Q: What does HISS give for a Si vacancy near the interface of Al2O3 on 4H-SiC(0001) (4.0 Å into the 4H-SiC from interface 2, the C face, (000-1), of 4H-SiC against Al2O3, at a site bonded to 4 C, Fermi level at the VBM of 4H-SiC, against Si) (remark: one site in one model; involves a charge that breaks a bond of the interface's own; a broken-symmetry spin state; not checked against measurements)?
A: The formation energy (charge -1) is 9.23 eV.

Task: estimate the r²SCAN result for an N vacancy near the interface of Si₃N₄ on the polar faces of GaN (6.0 Å into the GaN from interface 2, the N face, (000-1), of GaN against Si3N4, at a site bonded to 4 Ga, Fermi level at the VBM of GaN, against N2 molecules) (remark: one site in one model; not checked against measurements).
Answer: formation energy (charge +3) 2.04 eV, formation energy (charge +2) 1.93 eV, formation energy (charge +1) 1.84 eV, formation energy (charge 0) 4.13 eV and formation energy (charge -1) 6.60 eV

Q: What does optB88-vdW//rev-vdW-DF2 give for Co(tmeda)(CH3)Cl adsorbed on Co(0001) (tmeda: tetramethylethylenediamine) (remark: the same calculation in rev-vdW-DF2 missed its lab check; some starts fell apart, so it may be short-lived)?
A: The formation energy (against Co(s), CH4(g), NH3(g), HCl(g) and H2(g)) is 4.10 eV.

Q: What does HSE06 give for nitrogen substituting for oxygen near the interface of amorphous HfO₂ on amorphous InGaZn₄O₇ (0.7 Å into the amorphous HfO2 from interface 2, at a site bonded to 3 Hf, Fermi level at the VBM of amorphous InGaZn4O7, against N2 molecules and O2 molecules) (remark: one site in one model; includes a wider rearrangement of the stack; not converged with the cell's size; not checked against measurements)?
A: The formation energy (charge +2) is 0.83 eV.

Q: What does HISS give for an As vacancy near the interface of HfO2 on In-terminated InAs(001) (1.9 Å into the InAs from interface 1, the upper cation-terminated (001) face of InAs against HfO2, at a site bonded to 4 In, Fermi level at the VBM of InAs, against grey As) (remark: one site in one model; not checked against measurements)?
A: The formation energy (charge +3) is 1.53 eV, the formation energy (charge +2) is 2.00 eV, the formation energy (charge 0) is 3.18 eV and the formation energy (charge -4) is 8.74 eV.

Task: estimate the r²SCAN result for B on Si's site near the interface of pseudomorphic Si0.75Ge0.25 on Si(001) (2.0 Å into the Si from interface 1, at a site bonded to 4 Si, Fermi level at the VBM of Si0.75Ge0.25, against α-rhombohedral B and Si) (remark: one site in one model; not checked against measurements).
Answer: formation energy (charge -1) 0.71 eV

Q: What does r²SCAN+rVV10//rev-vdW-DF2 give for Rh(C2H4)2Cp adsorbed on Rh(211) precovered with 1.7 (Cp) per nm² (slab area 1.78 × 10⁻¹⁴ cm² per cell) (remark: the same calculation in rev-vdW-DF2 missed its lab check on clean surfaces; the search may have missed a lower arrangement of the layer; the slab's lower magnetic state isn't used)?
A: The formation energy (against Rh(C2H4)2Cp(g)) is -3.27 eV and the change in adsorption energy from the clean surface (positive if weaker) is 0.22 eV.

Task: estimate the HSE06 result for a Ga vacancy near the interface of HfO2 on GaAs(110) (7.1 Å into the GaAs from interface 2, the lower (110) face of GaAs against HfO2, at a site bonded to 4 As, Fermi level at the VBM of GaAs, against α-Ga) (remark: one site in one model; a hybrid's energy for a metal is a doubtful reference; not checked against measurements).
Answer: formation energy (charge -1) 4.20 eV, formation energy (charge -2) 4.55 eV and formation energy (charge -3) 5.22 eV

Task: estimate the optB88-vdW//rev-vdW-DF2 result for HCO* on N(CH₃)₂-precovered Mo(110), 4.5 N(CH₃)₂ nm⁻² (slab area 1.12 × 10⁻¹⁴ cm² per cell) (remark: the same calculation in rev-vdW-DF2 missed its lab check on clean surfaces).
Answer: formation energy (against CH4(g), H2O(g) and H2(g)) 0.63 eV and change in adsorption energy from the clean surface (positive if weaker) 0.48 eV

Q: What does r²SCAN give for O_i point defect near the interface of a-Al₂O₃ on a-In₃GaZn₂O₈ (2.3 Å into the amorphous Al2O3 from interface 1, bonded to 2 O at charge +2, bonded to 1 Al + 1 In + 1 Zn at charge -2, Fermi level at the VBM of amorphous In3GaZn2O8, against O2 molecules) (remark: one site in one model; its depth differs with its charge; not checked against measurements)?
A: The formation energy (charge +1) is 1.20 eV, the formation energy (charge -1) is 2.15 eV and the formation energy (charge -2) is 3.16 eV.

Q: What does r²SCAN+rVV10//rev-vdW-DF2 give for CHNC(CH₃)NCH on Al/Ru-terminated RuAl(110) (remark: the same calculation in rev-vdW-DF2 missed its lab check; some starts fell apart, so it may be short-lived; the slab's lower magnetic state isn't used)?
A: The formation energy (against CH4(g), NH3(g) and H2(g)) is 4.57 eV.

Q: What does RPBE//rev-vdW-DF2 give for CH₃CHCHC adsorbed on the (101̄1) facet of Ni₂Al₃ with Al as the terminating layer (remark: the same calculation in rev-vdW-DF2 missed its lab check)?
A: The formation energy (against CH4(g) and H2(g)) is 4.17 eV.